Computed values

Ca2SnF8 (C2/m) by DFT-HSE06 -> formation energy -3.4 eV per atom
Mg4SbPN6 (Cm) by DFT-PBEsol -> formation energy -0.7 eV per atom
InGa5AlSb7 (R3m) by DFT-PBEsol -> formation energy -0.1 eV per atom
LiLaS2 (I41/amd) by DFT-HSE06 -> formation energy -2.0 eV per atom
MoPtNi2 (I-4m2) by MACE-MPA-0 (machine-learned potential) -> formation energy -0.2 eV per atom
TiVPd2Si4 (P4/mmm) by DFT-r2SCAN -> formation energy -0.4 eV per atom
YAl2B2N5 (Imm2) by DFT-PBEsol -> formation energy -1.0 eV per atom
InGaP2 (Pmc21) by DFT-r2SCAN -> formation energy -0.4 eV per atom